Simulation summary

According to rev-vdW-DF2, a bromine dopant on a selenium site (Br_Se) (next to 2 Nb and 1 W) in NbWS3Se (P1) (1-in-4 replacement) has an electronic DOS in a window of about ±0.4 eV centered on the Fermi energy of 0.401 states/eV per atom. According to PBE, zinc metagermanate (ZnGeO3) (Cm) (remark: doubtful) has an electronic DOS in a window of about ±0.4 eV centered on the Fermi energy of 0.034 states/eV per atom. At the r2SCAN+rVV10 level, Sb substituting for Nb in NbWSe4 (P-6m2) (1 in 4) shows an electronic DOS in a window of about ±0.4 eV centered on the Fermi energy of 0.231 states/eV per atom. According to LDA, a neutral vacancy on the selenium sublattice (V_Se) in TiZrS2Se2 (P-3m1) (24 atoms per supercell) has an electronic DOS in a window of about ±0.4 eV centered on the Fermi energy of 0.559 states/eV per atom.